{"formula": "CsIn₂AsSe₂", "sg": "P4̄m2", "xc": "r²SCAN+rVV10", "net magnetic moment μ [μB/atom]": 0.00}
{"formula": "CsHf12Sb4Te4", "sg": "Cmmm", "xc": "r²SCAN+rVV10", "net magnetic moment μ [μB/atom]": 0.00}
{"formula": "Fe₂Si₂O₇", "sg": "C2/m", "xc": "r²SCAN+U", "net magnetic moment μ [μB/atom]": 0.00}
{"formula": "Al₅B₈", "sg": "I4/mmm", "xc": "DFT (r2SCAN)", "net magnetic moment μ [μB/atom]": 0.00}
{"formula": "SrCoN", "sg": "P42/mmc", "xc": "DFT (r2SCAN)", "net magnetic moment μ [μB/atom]": 0.00}
{"formula": "NaSrSnSe", "sg": "F-43m", "xc": "DFT (r2SCAN)", "net magnetic moment μ [μB/atom]": 0.00}
{"formula": "TiSnVO₆", "sg": "P4₂nm", "xc": "r²SCAN+U", "net magnetic moment μ [μB/atom]": 0.00}
{"formula": "TlSn2Sb", "sg": "I-42d", "xc": "DFT (r2SCAN)", "net magnetic moment μ [μB/atom]": 0.00}